Simulation summary

[PBEsol] MoNi (space group P4/nmm) (remark: doubtful: it includes the strain energy of another functional's geometry): E_form = 0.1 eV/atom
[LDA] Hf2O18PbSi6Sr (space group P312, no. 149) (remark: doubtful: it includes the strain energy of another functional's geometry): E_form = -3.2 eV/atom
[PBE+D3(BJ)] AlInO3 (space group R32, no. 155): E_form = -2.2 eV/atom
[LDA] ordered Zr0.5Ti0.5Si (space group Pmn21, no. 31): E_form = -0.9 eV/atom
[SevenNet-l3i5+D3(BJ) (machine-learned potential)] GeO2 (germania) (space group P6422, no. 181): E_form = -1.6 eV/atom [observed: GeO2 (hexagonal, P3121): formation enthalpy = -1.9164 eV/atom (298 K, fluorine bomb calorimetry)]
[PBEsol] C3K2La2O12Si (space group Pm, no. 6): E_form = -2.3 eV/atom
[PET-MAD-S 1.6 (machine-learned potential)] In4Ga2As3Sb3 (space group C2): E_form = -0.3 eV/atom
[optB86b-vdW] NbS4W (space group Cm, no. 8) (remark: doubtful: it includes the strain energy of another functional's geometry): E_form = -1.1 eV/atom
[PBE+D3(BJ)] ordered BiSbS1.5Te1.5 (space group Cm, no. 8): E_form = -0.3 eV/atom
[PBEsol] TaGeSi (space group P3212): E_form = -0.4 eV/atom
[SCAN] Se5Ta2 (space group C2/m, no. 12) (remark: doubtful: it includes the strain energy of another functional's geometry): E_form = -0.6 eV/atom
[r²SCAN] Li4SiCPN3 (space group Amm2) (remark: doubtful: it includes the strain energy of another functional's geometry): E_form = -0.4 eV/atom